Simulation summary

At the r²SCAN and r²SCAN+rVV10 level, Cd4 S1 Se3 (Pmn21, #31) shows a highest LO frequency of the IR-active modes of 285 cm⁻¹.
According to DFT-r2SCAN, Ga1 Li2 Pt1 (F-43m, #216) (remark: without LO-TO splitting) has a highest optical phonon frequency at Γ of 430 cm⁻¹.
According to r²SCAN+rVV10, Au2 Cs2 S4 Sn1 (Fddd, #70) has an rms vibrational amplitude of cesium along a single axis at T = 0 K of 0.051 Å, an rms vibrational amplitude of gold along a single axis at T = 0 K of 0.041 Å, an rms vibrational amplitude of tin along a single axis at T = 0 K of 0.042 Å and an rms vibrational amplitude of sulfur along a single axis at T = 0 K of 0.058 Å.
At the DFT-r2SCAN level, GaCr3TiSe8 (R3m) shows an rms vibrational amplitude of gallium along a single axis at T = 298 K of 0.087 Å, an rms vibrational amplitude of chromium along a single axis at T = 298 K of 0.085 Å, an rms vibrational amplitude of titanium along a single axis at T = 298 K of 0.093 Å and an rms vibrational amplitude of selenium along a single axis at T = 298 K of 0.088 Å.